Relaxed structures from a DFT study of these cases:
- a layer of atomic O on the Cu(111) surface; 9.9 O atoms/nm²
- subsurface interstitial O under the Cu(111) surface
- inward diffusion of O at the Cu(111) surface
- outward diffusion of O at the Cu(111) surface
- the transition state for diffusion of O into the Cu(111) surface

They can include metastable forms, forms that only their symmetry keeps from distorting, and reference structures, such as a clean host or a free molecule. Many lattices were held, and may come from another functional. Learned potentials proposed many of the starting structures, and made any amorphous part.

A slab (54 Cu and 5 O atoms), relaxed in rev-vdW-DF2 with the first 18 atoms held:
59
Lattice="7.6515 0 0 -3.8258 6.6264 0 0 0 23.9" pbc="T T F"
Cu 0 0 5.5
Cu 2.55 0 5.5
Cu 5.101 0 5.5
Cu -1.275 2.209 5.5
Cu 1.275 2.209 5.5
Cu 3.826 2.209 5.5
Cu -2.55 4.418 5.5
Cu 0 4.418 5.5
Cu 2.55 4.418 5.5
Cu 0 1.472 7.583
Cu 2.551 1.472 7.583
Cu 5.101 1.472 7.583
Cu -1.275 3.681 7.583
Cu 1.275 3.681 7.583
Cu 3.826 3.681 7.583
Cu -2.551 5.89 7.583
Cu 0 5.89 7.583
Cu 2.55 5.89 7.583
Cu 1.274 0.735 9.661
Cu 3.827 0.735 9.66
Cu 6.375 0.738 9.668
Cu -0.002 2.945 9.666
Cu 2.55 2.946 9.66
Cu 5.101 2.945 9.666
Cu -1.276 5.152 9.666
Cu 1.272 5.151 9.668
Cu 3.827 5.151 9.668
Cu 1.271 2.209 11.742
Cu 3.827 2.208 11.742
Cu -1.276 6.621 11.742
Cu -1.277 2.215 11.769
Cu -2.546 4.411 11.769
Cu -0.008 4.412 11.769
Cu 2.548 4.415 11.758
Cu 1.273 6.624 11.758
Cu 3.824 6.624 11.757
Cu -0.002 1.485 13.841
Cu 2.549 1.469 13.785
Cu 5.097 1.485 13.842
Cu 1.259 3.668 13.842
Cu 3.836 3.669 13.841
Cu -2.539 5.88 13.841
Cu -0.017 5.879 13.842
Cu 2.547 5.886 13.827
Cu -1.278 3.678 13.908
Cu 1.261 0.725 15.867
Cu 3.837 0.724 15.869
Cu 6.375 0.702 15.895
Cu 2.548 2.955 15.868
Cu 1.299 5.164 15.894
Cu 3.799 5.164 15.894
Cu 0.077 2.894 16.103
Cu 5.018 2.894 16.102
Cu -1.278 5.242 16.103
O 2.548 1.468 17.033
O 6.373 2.072 17.118
O 0.113 4.48 17.117
O 4.985 4.478 17.118
O 2.549 5.885 17.114

A slab (54 Cu and 5 O atoms), relaxed in rev-vdW-DF2 with the first 18 atoms held:
59
Lattice="7.6515 0 0 -3.8258 6.6264 0 0 0 23.9" pbc="T T F"
Cu 0 0 5.5
Cu 2.55 0 5.5
Cu 5.101 0 5.5
Cu -1.275 2.209 5.5
Cu 1.275 2.209 5.5
Cu 3.826 2.209 5.5
Cu -2.55 4.418 5.5
Cu 0 4.418 5.5
Cu 2.55 4.418 5.5
Cu 0 1.472 7.583
Cu 2.551 1.472 7.583
Cu 5.101 1.472 7.583
Cu -1.275 3.681 7.583
Cu 1.275 3.681 7.583
Cu 3.826 3.681 7.583
Cu -2.551 5.89 7.583
Cu 0 5.89 7.583
Cu 2.55 5.89 7.583
Cu 1.275 0.735 9.672
Cu 3.825 0.738 9.665
Cu 6.381 0.736 9.661
Cu 0.005 2.946 9.661
Cu 2.55 2.944 9.671
Cu 5.099 2.941 9.666
Cu 1.277 5.149 9.657
Cu -1.274 5.154 9.659
Cu 3.825 5.157 9.668
Cu -1.268 2.206 11.741
Cu -2.552 4.423 11.748
Cu 0.008 4.419 11.738
Cu 1.286 6.618 11.738
Cu -0.001 0.001 11.769
Cu 1.276 2.21 11.774
Cu 3.823 2.205 11.758
Cu 2.553 4.42 11.766
Cu -1.274 6.625 11.763
Cu 5.121 1.456 13.802
Cu -1.26 3.681 13.785
Cu 3.823 3.671 13.844
Cu 0.033 5.886 13.81
Cu 0.006 1.463 13.869
Cu 2.542 1.471 13.859
Cu 1.284 3.692 13.861
Cu -2.57 5.906 13.86
Cu 2.573 5.88 13.881
Cu 5.127 2.874 15.828
Cu -1.213 5.201 15.806
Cu 3.819 0.753 15.863
Cu -0.033 3.023 15.895
Cu 6.402 0.706 15.974
Cu 2.536 2.908 15.988
Cu 1.214 5.119 16.003
Cu 3.899 5.16 16.049
Cu 1.258 0.685 16.116
O -2.282 4.309 17.007
O 5.017 0.033 17.079
O 2.653 1.411 17.149
O -0.064 1.622 17.11
O 2.514 4.386 17.108

A slab (54 Cu and 5 O atoms), relaxed in rev-vdW-DF2 with the first 18 atoms held:
59
Lattice="7.6515 0 0 -3.8258 6.6264 0 0 0 23.9" pbc="T T F"
Cu 0 0 5.5
Cu 2.55 0 5.5
Cu 5.101 0 5.5
Cu -1.275 2.209 5.5
Cu 1.275 2.209 5.5
Cu 3.826 2.209 5.5
Cu -2.55 4.418 5.5
Cu 0 4.418 5.5
Cu 2.55 4.418 5.5
Cu 0 1.472 7.583
Cu 2.551 1.472 7.583
Cu 5.101 1.472 7.583
Cu -1.275 3.681 7.583
Cu 1.275 3.681 7.583
Cu 3.826 3.681 7.583
Cu -2.551 5.89 7.583
Cu 0 5.89 7.583
Cu 2.55 5.89 7.583
Cu 1.272 0.738 9.658
Cu 3.828 0.738 9.665
Cu 6.377 0.738 9.666
Cu -0.006 2.942 9.683
Cu 2.549 2.943 9.667
Cu 5.109 2.941 9.675
Cu -1.273 5.146 9.659
Cu 1.276 5.148 9.666
Cu 3.823 5.152 9.664
Cu 0 0.003 11.743
Cu 2.549 0.001 11.722
Cu 5.1 0.001 11.74
Cu 2.555 4.403 11.748
Cu 1.269 2.21 11.756
Cu 3.835 2.21 11.757
Cu 6.37 2.201 11.797
Cu -0.007 4.414 11.756
Cu 5.102 4.412 11.755
Cu 2.479 1.535 13.802
Cu 1.279 3.702 13.847
Cu -0.01 5.823 13.799
Cu -2.533 5.881 13.778
Cu 2.543 5.868 13.773
Cu -0.013 1.489 13.86
Cu 5.155 1.469 13.899
Cu -1.296 3.683 13.891
Cu 3.833 3.667 13.866
O 3.718 0.72 15
O 0.575 0.334 15.493
Cu 3.876 5.102 15.843
Cu 0 3.092 15.92
Cu 1.356 5.279 15.884
Cu 5.11 2.957 16.04
Cu 2.593 3.096 16.008
Cu -1.253 5.141 15.964
Cu 6.605 0.801 16.32
O 1.244 2.698 17.259
Cu 4.051 0.324 17.42
Cu 1.655 0.922 17.35
O 5.337 1.594 17.352
O -1.297 5.95 17.656

A slab (54 Cu and 5 O atoms), relaxed in rev-vdW-DF2 with the first 18 atoms held:
59
Lattice="7.6515 0 0 -3.8258 6.6264 0 0 0 23.9" pbc="T T F"
Cu 0 0 5.5
Cu 2.55 0 5.5
Cu 5.101 0 5.5
Cu -1.275 2.209 5.5
Cu 1.275 2.209 5.5
Cu 3.826 2.209 5.5
Cu -2.55 4.418 5.5
Cu 0 4.418 5.5
Cu 2.55 4.418 5.5
Cu 0 1.472 7.583
Cu 2.551 1.472 7.583
Cu 5.101 1.472 7.583
Cu -1.275 3.681 7.583
Cu 1.275 3.681 7.583
Cu 3.826 3.681 7.583
Cu -2.551 5.89 7.583
Cu 0 5.89 7.583
Cu 2.55 5.89 7.583
Cu 1.276 0.732 9.655
Cu 3.824 0.737 9.67
Cu 6.375 0.737 9.662
Cu -0.003 2.948 9.664
Cu 2.555 2.947 9.655
Cu 5.098 2.948 9.672
Cu -1.279 5.154 9.672
Cu 1.273 5.154 9.662
Cu 3.831 5.151 9.676
Cu 1.276 2.208 11.721
Cu 2.556 4.412 11.739
Cu -3.819 6.623 11.74
Cu 5.099 0 11.751
Cu 3.828 2.214 11.755
Cu 6.37 2.214 11.76
Cu -2.539 4.41 11.795
Cu -0.008 4.42 11.76
Cu -1.279 6.621 11.756
Cu 0.001 1.39 13.782
Cu 2.549 1.472 13.806
Cu 5.076 1.476 13.85
Cu 1.345 3.718 13.781
Cu 2.554 5.885 13.81
Cu -1.339 3.716 13.939
Cu 3.84 3.654 13.876
Cu -2.522 5.888 13.876
Cu -0.017 5.906 13.85
O 0.062 2.907 15.016
Cu 6.329 0.661 15.857
Cu 3.785 0.754 15.894
Cu 1.312 5.223 15.859
Cu 3.768 5.183 15.867
Cu 1.162 0.711 15.961
Cu 2.514 3.049 15.96
Cu 4.995 2.829 16.302
Cu -1.234 5.299 16.311
O 2.471 1.514 17.041
O 4.9 4.525 17.15
Cu -0.106 3.003 17.222
O 6.235 1.731 17.335
O 0.34 4.774 17.34

A slab (54 Cu and 5 O atoms), relaxed in rev-vdW-DF2 with the first 18 atoms held:
59
Lattice="7.6515 0 0 -3.8258 6.6264 0 0 0 23.9" pbc="T T F"
Cu 0 0 5.5
Cu 2.55 0 5.5
Cu 5.101 0 5.5
Cu -1.275 2.209 5.5
Cu 1.275 2.209 5.5
Cu 3.826 2.209 5.5
Cu -2.55 4.418 5.5
Cu 0 4.418 5.5
Cu 2.55 4.418 5.5
Cu 0 1.472 7.583
Cu 2.551 1.472 7.583
Cu 5.101 1.472 7.583
Cu -1.275 3.681 7.583
Cu 1.275 3.681 7.583
Cu 3.826 3.681 7.583
Cu -2.551 5.89 7.583
Cu 0 5.89 7.583
Cu 2.55 5.89 7.583
Cu 1.273 0.735 9.665
Cu 3.822 0.736 9.662
Cu 6.377 0.739 9.668
Cu -0.003 2.939 9.669
Cu 2.548 2.942 9.662
Cu 5.102 2.945 9.668
Cu -1.282 5.154 9.669
Cu 1.272 5.152 9.652
Cu 3.829 5.153 9.668
Cu 1.267 2.202 11.747
Cu -0.01 4.411 11.745
Cu 2.543 4.415 11.737
Cu -1.285 6.622 11.747
Cu 1.27 6.621 11.737
Cu 0.002 0.001 11.767
Cu 3.831 2.211 11.755
Cu 6.372 2.207 11.781
Cu 5.098 4.414 11.781
Cu 2.529 1.46 13.804
Cu 5.095 1.459 13.848
Cu 1.252 3.649 13.8
Cu 3.811 3.682 13.848
Cu -0.04 5.886 13.8
Cu 2.562 5.897 13.799
Cu 0.014 1.478 13.887
Cu -1.284 3.676 13.895
Cu -2.538 5.899 13.887
Cu 1.298 5.167 15.747
Cu 3.77 0.672 15.85
Cu 2.467 2.929 15.849
Cu 6.315 0.657 15.93
Cu 3.727 5.14 15.929
Cu 4.947 2.855 15.987
Cu 0.055 2.905 16.057
Cu -1.282 5.221 16.057
O 6.272 2.114 17.04
O 4.966 4.374 17.039
Cu 1.311 0.757 17.12
O 0.225 4.547 17.071
O 2.865 1.654 17.189
O 3.581 6.485 17.241

A slab (54 Cu and 5 O atoms), relaxed in rev-vdW-DF2 with the first 18 atoms held:
59
Lattice="7.6515 0 0 -3.8258 6.6264 0 0 0 23.9" pbc="T T F"
Cu 0 0 5.5
Cu 2.55 0 5.5
Cu 5.101 0 5.5
Cu -1.275 2.209 5.5
Cu 1.275 2.209 5.5
Cu 3.826 2.209 5.5
Cu -2.55 4.418 5.5
Cu 0 4.418 5.5
Cu 2.55 4.418 5.5
Cu 0 1.472 7.583
Cu 2.551 1.472 7.583
Cu 5.101 1.472 7.583
Cu -1.275 3.681 7.583
Cu 1.275 3.681 7.583
Cu 3.826 3.681 7.583
Cu -2.551 5.89 7.583
Cu 0 5.89 7.583
Cu 2.55 5.89 7.583
Cu 1.271 0.735 9.674
Cu 3.821 0.734 9.657
Cu 6.379 0.738 9.662
Cu -0.001 2.945 9.672
Cu 2.545 2.945 9.659
Cu 5.104 2.948 9.662
Cu 1.272 5.149 9.659
Cu -1.279 5.151 9.674
Cu 3.829 5.155 9.664
Cu 5.103 0.001 11.737
Cu 3.828 2.211 11.737
Cu 2.552 4.418 11.747
Cu -1.281 6.623 11.744
Cu 1.274 2.212 11.754
Cu 6.37 2.206 11.76
Cu 0 4.416 11.755
Cu 5.091 4.411 11.773
Cu 3.815 6.621 11.771
Cu 0.01 1.481 13.845
Cu 2.537 1.451 13.795
Cu 5.1 1.474 13.84
Cu -1.263 3.687 13.848
Cu 1.258 3.673 13.823
Cu -0.027 5.891 13.796
Cu 3.815 3.673 13.855
Cu -2.547 5.892 13.851
Cu 2.538 5.888 13.853
Cu 2.482 2.918 15.844
Cu 1.218 5.117 15.842
Cu 3.827 0.742 15.857
Cu 6.356 0.744 15.899
Cu 5.091 2.929 15.901
Cu 3.702 5.086 15.921
O 0.092 0.019 17.074
O -2.491 4.496 17.073
O 2.453 1.524 17.193
Cu 0.632 1.945 17.221
O -1.184 2.267 17.242
Cu -0.554 4 17.214
O -0.009 5.787 17.189
Cu -1.876 6.285 17.18

A slab (54 Cu and 5 O atoms), relaxed in rev-vdW-DF2 with the first 18 atoms held:
59
Lattice="7.6515 0 0 -3.8258 6.6264 0 0 0 23.9" pbc="T T F"
Cu 0 0 5.5
Cu 2.55 0 5.5
Cu 5.101 0 5.5
Cu -1.275 2.209 5.5
Cu 1.275 2.209 5.5
Cu 3.826 2.209 5.5
Cu -2.55 4.418 5.5
Cu 0 4.418 5.5
Cu 2.55 4.418 5.5
Cu 0 1.472 7.583
Cu 2.551 1.472 7.583
Cu 5.101 1.472 7.583
Cu -1.275 3.681 7.583
Cu 1.275 3.681 7.583
Cu 3.826 3.681 7.583
Cu -2.551 5.89 7.583
Cu 0 5.89 7.583
Cu 2.55 5.89 7.583
Cu 1.278 0.733 9.658
Cu 3.823 0.737 9.678
Cu 6.375 0.741 9.676
Cu -0.01 2.944 9.656
Cu 2.555 2.946 9.66
Cu 5.104 2.948 9.667
Cu -1.28 5.159 9.667
Cu 1.276 5.154 9.653
Cu 3.828 5.15 9.667
Cu 1.262 2.215 11.714
Cu -0.005 4.42 11.731
Cu 2.546 4.418 11.735
Cu 3.844 2.215 11.761
Cu 6.36 2.207 11.769
Cu -2.548 4.43 11.779
Cu -3.816 6.614 11.756
Cu -1.286 6.624 11.758
Cu 1.277 6.621 11.772
Cu -0.001 1.457 13.79
Cu 2.514 1.5 13.756
Cu -1.288 3.655 13.846
Cu 1.253 3.705 13.793
Cu 3.844 3.7 13.837
Cu -0.032 5.872 13.829
Cu 2.576 5.858 13.837
Cu 5.088 1.468 13.932
Cu -2.515 5.915 13.959
Cu 3.427 0.623 15.801
Cu 6.54 0.673 15.838
Cu 2.481 3.034 15.76
Cu 0.006 2.757 15.861
Cu 1.305 5.204 15.932
Cu -1.298 4.962 16.036
Cu 3.831 5.073 16.001
O 4.968 0.331 16.961
Cu 4.979 2.197 16.987
O 5.019 4.008 16.98
O 0.163 4.193 17.024
Cu 1.433 0.983 17.234
O 3.835 6.574 17.223
O 2.901 2.028 17.276

A slab (54 Cu and 5 O atoms), relaxed in rev-vdW-DF2 with the first 18 atoms held:
59
Lattice="7.6515 0 0 -3.8258 6.6264 0 0 0 23.9" pbc="T T F"
Cu 0 0 5.5
Cu 2.55 0 5.5
Cu 5.101 0 5.5
Cu -1.275 2.209 5.5
Cu 1.275 2.209 5.5
Cu 3.826 2.209 5.5
Cu -2.55 4.418 5.5
Cu 0 4.418 5.5
Cu 2.55 4.418 5.5
Cu 0 1.472 7.583
Cu 2.551 1.472 7.583
Cu 5.101 1.472 7.583
Cu -1.275 3.681 7.583
Cu 1.275 3.681 7.583
Cu 3.826 3.681 7.583
Cu -2.551 5.89 7.583
Cu 0 5.89 7.583
Cu 2.55 5.89 7.583
Cu 1.278 0.734 9.673
Cu 3.82 0.739 9.664
Cu 6.377 0.732 9.658
Cu 0.002 2.944 9.657
Cu 2.553 2.943 9.673
Cu 5.095 2.947 9.662
Cu -1.28 5.156 9.662
Cu 1.279 5.154 9.658
Cu 3.825 5.153 9.672
Cu 5.096 0.001 11.746
Cu 1.278 2.205 11.743
Cu 6.37 2.21 11.736
Cu -0.005 4.419 11.737
Cu 3.833 2.203 11.772
Cu -2.547 4.413 11.76
Cu 2.549 4.418 11.753
Cu -1.268 6.62 11.772
Cu 3.823 6.623 11.753
Cu 0.02 1.472 13.793
Cu -1.281 3.681 13.84
Cu 1.283 3.658 13.794
Cu 3.809 3.689 13.847
Cu -2.567 5.895 13.847
Cu 2.561 5.88 13.819
Cu 2.542 1.474 13.852
Cu 5.106 1.468 13.853
Cu 0.005 5.881 13.853
Cu 6.427 0.691 15.84
Cu 1.337 5.123 15.84
Cu 3.94 0.663 15.922
Cu -0.007 2.944 15.854
Cu 5.118 2.941 15.9
Cu -1.267 5.132 15.901
O 2.483 0.071 17.077
O 3.726 2.222 17.076
O 0.001 1.363 17.187
Cu 1.868 1.86 17.183
O 1.366 3.726 17.189
Cu 3.186 4.146 17.213
O 5.002 4.469 17.233
Cu -3.28 6.202 17.21

A slab (54 Cu and 5 O atoms), relaxed in rev-vdW-DF2 with the first 18 atoms held:
59
Lattice="7.6515 0 0 -3.8258 6.6264 0 0 0 23.9" pbc="T T F"
Cu 0 0 5.5
Cu 2.55 0 5.5
Cu 5.101 0 5.5
Cu -1.275 2.209 5.5
Cu 1.275 2.209 5.5
Cu 3.826 2.209 5.5
Cu -2.55 4.418 5.5
Cu 0 4.418 5.5
Cu 2.55 4.418 5.5
Cu 0 1.472 7.583
Cu 2.551 1.472 7.583
Cu 5.101 1.472 7.583
Cu -1.275 3.681 7.583
Cu 1.275 3.681 7.583
Cu 3.826 3.681 7.583
Cu -2.551 5.89 7.583
Cu 0 5.89 7.583
Cu 2.55 5.89 7.583
Cu 3.821 0.738 9.65
Cu 1.271 0.735 9.676
Cu 6.379 0.738 9.668
Cu 0.001 2.942 9.658
Cu 2.548 2.946 9.67
Cu 5.101 2.949 9.664
Cu 1.275 5.149 9.655
Cu -1.279 5.154 9.67
Cu 3.828 5.157 9.67
Cu -1.275 2.218 11.744
Cu 3.83 2.202 11.746
Cu 0.002 4.407 11.744
Cu 1.266 6.617 11.723
Cu 2.547 0 11.754
Cu 1.274 2.209 11.754
Cu -2.551 4.424 11.775
Cu 2.553 4.421 11.751
Cu 3.823 6.622 11.78
Cu 5.133 1.449 13.795
Cu 0.017 1.499 13.837
Cu 2.525 1.476 13.835
Cu 1.29 3.658 13.835
Cu 3.828 3.677 13.838
Cu -0.028 5.863 13.797
Cu 2.547 5.873 13.84
Cu -1.267 3.679 13.855
Cu -2.577 5.909 13.903
Cu 3.85 0.678 15.762
Cu 6.43 0.726 15.821
Cu 5.129 2.837 15.852
Cu 2.588 2.935 15.938
Cu -1.308 5.221 15.947
Cu 1.209 5.174 15.858
O 5.121 4.27 17.036
O 2.529 4.544 16.97
Cu -0.187 2.724 17.162
O -0.005 4.509 17.15
Cu 3.973 5.651 17.197
Cu 1.649 1.011 17.334
O 3.341 1.628 17.266
O -0.209 0.882 17.498

A slab (54 Cu and 5 O atoms), relaxed in rev-vdW-DF2 with the first 18 atoms held:
59
Lattice="7.6515 0 0 -3.8258 6.6264 0 0 0 23.9" pbc="T T F"
Cu 0 0 5.5
Cu 2.55 0 5.5
Cu 5.101 0 5.5
Cu -1.275 2.209 5.5
Cu 1.275 2.209 5.5
Cu 3.826 2.209 5.5
Cu -2.55 4.418 5.5
Cu 0 4.418 5.5
Cu 2.55 4.418 5.5
Cu 0 1.472 7.583
Cu 2.551 1.472 7.583
Cu 5.101 1.472 7.583
Cu -1.275 3.681 7.583
Cu 1.275 3.681 7.583
Cu 3.826 3.681 7.583
Cu -2.551 5.89 7.583
Cu 0 5.89 7.583
Cu 2.55 5.89 7.583
Cu 1.278 0.737 9.663
Cu 3.823 0.735 9.669
Cu 6.369 0.732 9.656
Cu 0.001 2.946 9.67
Cu 2.552 2.944 9.674
Cu 5.095 2.939 9.661
Cu 3.825 5.148 9.655
Cu -1.275 5.153 9.669
Cu 1.275 5.151 9.672
Cu 6.368 2.202 11.729
Cu 5.096 4.393 11.739
Cu 3.814 6.625 11.72
Cu 2.555 0.003 11.753
Cu 1.283 2.211 11.755
Cu 3.82 2.201 11.785
Cu 0.002 4.426 11.768
Cu 2.563 4.417 11.751
Cu 1.265 6.62 11.764
Cu -2.624 5.829 13.737
Cu 0.005 1.487 13.795
Cu -1.243 3.656 13.825
Cu 1.304 3.69 13.838
Cu 2.559 5.893 13.833
Cu 2.526 1.502 13.879
Cu 5.122 1.472 13.852
Cu 3.817 3.677 13.891
Cu 0.005 5.892 13.884
O -1.575 6.499 15.196
Cu 6.435 0.801 15.874
Cu 0.117 2.839 15.879
Cu 5.213 2.929 15.897
Cu 1.471 5.212 15.881
Cu 4.002 0.825 15.991
Cu 2.62 3.033 15.995
Cu 3.884 5.204 16.091
Cu -0.838 5.217 16.487
O -2.405 4.332 17.069
Cu 1.331 1.007 17.215
O 0.568 4.186 17.163
O 7.425 0.097 17.26
O 2.985 1.752 17.321

A slab (54 Cu and 5 O atoms), relaxed in rev-vdW-DF2 with the first 18 atoms held:
59
Lattice="7.6515 0 0 -3.8258 6.6264 0 0 0 23.9" pbc="T T F"
Cu 0 0 5.5
Cu 2.55 0 5.5
Cu 5.101 0 5.5
Cu -1.275 2.209 5.5
Cu 1.275 2.209 5.5
Cu 3.826 2.209 5.5
Cu -2.55 4.418 5.5
Cu 0 4.418 5.5
Cu 2.55 4.418 5.5
Cu 0 1.472 7.583
Cu 2.551 1.472 7.583
Cu 5.101 1.472 7.583
Cu -1.275 3.681 7.583
Cu 1.275 3.681 7.583
Cu 3.826 3.681 7.583
Cu -2.551 5.89 7.583
Cu 0 5.89 7.583
Cu 2.55 5.89 7.583
Cu 1.277 0.736 9.668
Cu 3.819 0.742 9.667
Cu 6.379 0.736 9.654
Cu 0.001 2.94 9.659
Cu 2.552 2.944 9.666
Cu 5.097 2.951 9.674
Cu 3.829 5.149 9.676
Cu -1.285 5.154 9.678
Cu 1.275 5.15 9.654
Cu 0.008 0.003 11.747
Cu 5.099 0.01 11.709
Cu 6.375 2.206 11.748
Cu -0.01 4.404 11.726
Cu 2.549 4.411 11.75
Cu 2.55 0.006 11.76
Cu 1.279 2.201 11.752
Cu 3.824 2.224 11.791
Cu 5.093 4.41 11.807
Cu 2.56 5.926 13.747
Cu 5.102 1.475 13.843
Cu 1.249 3.645 13.78
Cu -0.002 5.859 13.762
Cu 0.024 1.47 13.851
Cu 2.538 1.464 13.878
Cu -1.272 3.679 13.874
Cu 3.812 3.715 13.918
Cu -2.528 5.908 13.87
Cu 1.382 5.157 15.747
Cu 3.892 0.532 15.8
Cu 6.394 0.732 15.82
O 3.055 4.067 15.787
Cu 0.049 2.856 15.942
Cu 5.18 2.866 15.929
Cu 2.57 2.405 16.459
O 0.315 4.353 17.062
Cu 0.855 0.666 17.31
O 2.701 0.73 17.326
Cu -1.287 5.334 17.338
Cu 3.871 5.004 17.403
O 6.804 0.001 17.494
O 5.258 3.823 17.544

A slab (54 Cu and 5 O atoms), relaxed in rev-vdW-DF2 with the first 18 atoms held:
59
Lattice="7.6515 0 0 -3.8258 6.6264 0 0 0 23.9" pbc="T T F"
Cu 0 0 5.5
Cu 2.55 0 5.5
Cu 5.101 0 5.5
Cu -1.275 2.209 5.5
Cu 1.275 2.209 5.5
Cu 3.826 2.209 5.5
Cu -2.55 4.418 5.5
Cu 0 4.418 5.5
Cu 2.55 4.418 5.5
Cu 0 1.472 7.583
Cu 2.551 1.472 7.583
Cu 5.101 1.472 7.583
Cu -1.275 3.681 7.583
Cu 1.275 3.681 7.583
Cu 3.826 3.681 7.583
Cu -2.551 5.89 7.583
Cu 0 5.89 7.583
Cu 2.55 5.89 7.583
Cu 1.28 0.734 9.675
Cu 3.818 0.733 9.679
Cu 6.376 0.738 9.662
Cu 0.001 2.943 9.668
Cu 2.552 2.943 9.656
Cu 5.097 2.947 9.663
Cu -1.278 5.161 9.68
Cu 1.275 5.151 9.652
Cu 3.832 5.152 9.663
Cu 1.282 2.203 11.742
Cu 6.365 2.211 11.743
Cu -0.001 4.425 11.745
Cu 2.559 4.41 11.716
Cu 1.266 6.62 11.734
Cu 3.829 2.199 11.758
Cu -2.54 4.424 11.779
Cu -3.813 6.619 11.75
Cu -1.29 6.62 11.81
Cu 2.534 5.919 13.737
Cu 5.107 1.434 13.845
Cu 0.015 1.471 13.8
Cu 3.865 3.618 13.789
Cu 1.277 3.668 13.762
Cu 2.509 1.478 13.887
Cu -1.237 3.684 13.86
Cu -0.044 5.887 13.881
Cu -2.534 5.888 14.018
O 3.254 4.837 15.288
Cu 0.191 2.841 15.834
Cu 3.776 0.72 15.917
Cu 6.463 0.78 15.864
Cu 5.242 2.83 15.858
Cu 1.346 5.299 15.858
Cu 2.796 3.15 16.139
Cu -1.136 5.103 16.245
O 0.426 4.26 17.07
O 2.809 1.664 17.224
Cu 1.11 1.065 17.309
O 5.265 4.036 17.259
Cu 4.08 5.377 17.345
O 7.087 0.371 17.58

A slab (54 Cu and 5 O atoms), relaxed in rev-vdW-DF2 with the first 18 atoms held:
59
Lattice="7.6515 0 0 -3.8258 6.6264 0 0 0 23.9" pbc="T T F"
Cu 0 0 5.5
Cu 2.55 0 5.5
Cu 5.101 0 5.5
Cu -1.275 2.209 5.5
Cu 1.275 2.209 5.5
Cu 3.826 2.209 5.5
Cu -2.55 4.418 5.5
Cu 0 4.418 5.5
Cu 2.55 4.418 5.5
Cu 0 1.472 7.583
Cu 2.551 1.472 7.583
Cu 5.101 1.472 7.583
Cu -1.275 3.681 7.583
Cu 1.275 3.681 7.583
Cu 3.826 3.681 7.583
Cu -2.551 5.89 7.583
Cu 0 5.89 7.583
Cu 2.55 5.89 7.583
Cu 1.276 0.734 9.656
Cu 3.826 0.739 9.658
Cu 6.381 0.741 9.673
Cu -0.001 2.94 9.661
Cu 2.55 2.944 9.669
Cu 5.101 2.948 9.672
Cu -1.281 5.153 9.67
Cu 1.279 5.152 9.657
Cu 3.827 5.15 9.675
Cu 2.549 0.004 11.737
Cu 5.116 0.007 11.721
Cu 1.27 2.2 11.735
Cu -0.006 4.403 11.733
Cu -1.286 2.234 11.768
Cu 3.831 2.22 11.762
Cu 2.552 4.412 11.755
Cu 5.1 4.416 11.802
Cu -3.816 6.621 11.754
Cu 0.097 5.898 13.72
Cu -0.022 1.477 13.807
Cu 2.537 1.498 13.805
Cu 1.286 3.633 13.814
Cu 2.576 5.867 13.827
Cu 5.091 1.483 13.85
Cu 3.803 3.689 13.922
Cu -2.618 5.951 13.879
Cu -1.277 3.676 13.96
O -1.214 5.429 15.091
Cu 3.707 0.489 15.846
Cu 6.301 0.689 15.844
Cu 1.36 5.083 15.826
Cu 0.059 2.709 15.911
Cu 5.008 2.738 15.985
Cu 2.513 2.864 15.976
Cu 3.824 5.099 16.142
Cu 1.204 0.801 17.174
O 2.879 1.464 17.218
O 0.722 4.023 17.22
O 3.431 6.621 17.27
O 4.799 4.014 17.353
Cu -1.079 4.295 17.359

A slab (54 Cu and 5 O atoms), relaxed in rev-vdW-DF2 with the first 18 atoms held:
59
Lattice="7.6515 0 0 -3.8258 6.6264 0 0 0 23.9" pbc="T T F"
Cu 0 0 5.5
Cu 2.55 0 5.5
Cu 5.101 0 5.5
Cu -1.275 2.209 5.5
Cu 1.275 2.209 5.5
Cu 3.826 2.209 5.5
Cu -2.55 4.418 5.5
Cu 0 4.418 5.5
Cu 2.55 4.418 5.5
Cu 0 1.472 7.583
Cu 2.551 1.472 7.583
Cu 5.101 1.472 7.583
Cu -1.275 3.681 7.583
Cu 1.275 3.681 7.583
Cu 3.826 3.681 7.583
Cu -2.551 5.89 7.583
Cu 0 5.89 7.583
Cu 2.55 5.89 7.583
Cu 1.271 0.736 9.674
Cu 3.821 0.732 9.681
Cu 6.377 0.736 9.659
Cu -0.003 2.947 9.666
Cu 2.545 2.943 9.663
Cu 5.095 2.946 9.657
Cu -1.283 5.161 9.659
Cu 1.274 5.153 9.663
Cu 3.825 5.156 9.672
Cu 1.26 2.221 11.749
Cu 3.826 2.207 11.742
Cu 6.364 2.203 11.735
Cu -0.008 4.435 11.734
Cu -2.549 4.421 11.759
Cu 2.552 4.419 11.753
Cu -1.293 6.62 11.764
Cu 1.302 6.62 11.755
Cu 3.821 6.616 11.785
Cu -0.015 1.465 13.827
Cu 2.492 1.495 13.793
Cu 5.099 1.466 13.846
Cu 3.805 3.59 13.804
Cu -1.242 3.676 13.81
Cu 1.259 3.709 13.816
Cu -0.008 5.932 13.812
Cu -2.475 5.93 13.908
Cu 2.53 5.876 13.932
O 3.968 5.02 15.106
Cu 3.689 0.876 15.837
Cu 0.048 2.894 15.793
Cu 6.228 0.829 15.937
Cu 5.132 3.002 15.865
Cu 1.027 5.281 15.876
Cu 1.111 1.007 17.126
O 2.76 1.768 17.172
Cu 4.146 5.158 17.241
O 7.183 0.172 17.381
Cu 1.962 3.395 17.379
O 5.193 3.706 17.615
Cu -0.756 4.305 17.645
O 0.968 4.885 17.732
